First-principles data

Ag diffusion along the Σ3 (112)[1-10] symmetric tilt grain boundary in fcc Rh
functional: GGA-PBEsol
remark: the same calculation in r2SCAN missed its lab check
Ag–V pair migration energy along [1-10] (Rh sites): 1.29 eV
Ag–V pair migration energy along [11-1] (Rh sites): 1.48 eV
migration energy of the Ag interstitial or interstitialcy along [1-10]: 1.02 eV
migration energy of the Ag interstitial or interstitialcy along [11-1]: 1.06 eV